| Crystal | Space group | System | Theory | Remark | Hole effective mass (harmonic mean over directions) [m₀] |
|---|---|---|---|---|---|
| CuCsO | I4/mmm, tetragonal | - | PBEsol+U | - | 2.266 |
| HfZr2TiO8 | Cmm2 | - | PBEsol | - | 2.080 |
| cubic tungsten trioxide | - | biaxial ε_∥ = -0.5%, (001) plane | PBEsol | doubtful | 1.663 |
| Li₈S₃O | Pm-3m, cubic | biaxial ε_∥ = +0.75%, (001) plane | r2SCAN | - | 0.828 |